Calculated properties

Crystal & Symmetry & Case & Theory & Remark & Result & lab value \\
\hline
CsRhS2 & R-3m & - & r2SCAN & without LO-TO splitting & highest phonon wavenumber at q = 0 (without LO–TO splitting) 319 cm^-1 & - \\
AlSiTe & R-3m & - & rev-vdW-DF2 & - & frequency of the lowest Γ-point optical mode (negative values denote imaginary frequencies) 43.74 cm^-1; orientation-averaged phonon thermal conductivity at 300 K 17.61 W/m-K; κ$_{lat}$ ⊥ c at 300 K 25.27 W/m-K; Tr(κ$_{L}$)/3 at 300 K with zero isotopic mass variance 19.49 W/m-K & - \\
La$_{2}$PSe & No. 123 & - & r2SCAN+D3(BJ) & - & near-Fermi-level density of states (DOS, window half-width ≈ 0.2 eV) 0.367 states/eV per atom; mean Fermi velocity ⟨v$_{F}$⟩ 7.000 10⁵ m/s & - \\
wurtzite magnesium telluride & - & at 1 GPa & sX-LDA & - & theoretical lowest direct bandgap 3.183 eV & MgTe (β, wurtzite, P63mc) at ambient pressure: band gap = 3.49 eV (direct) \\
MgZnIn4O8 & F-43m & -1.5% uniaxial strain along [111] & r2SCAN & - & frequency of the lowest Γ-point optical mode (negative values denote imaginary frequencies) 80.77 cm^-1; orientation-averaged phonon thermal conductivity at 300 K 18.79 W/m-K; κ$_{lat}$ ⊥ c at 300 K 18.81 W/m-K; lattice thermal conductivity in the c direction at 300 K 18.75 W/m-K; Tr(κ$_{L}$)/3 at 300 K with zero isotopic mass variance 18.90 W/m-K & - \\
Pt$_{3}$S$_{2}$O$_{2}$Te$_{2}$ & No. 8 & - & optPBE-vdW & - & volume 18.2 Å3/atom & - \\
ordered Ta$_{0.5}$Nb$_{0.5}$Au & No. 123 & on the lattice of TaNbPd2 & TPSS & - & near-Fermi-level density of states (DOS, window half-width ≈ 0.2 eV) 0.746 states/eV per atom & - \\
SnPdYLi & No. 216 & - & PET-OMat-S (machine-learned potential) & - & K$_{0}$ 81 GPa & - \\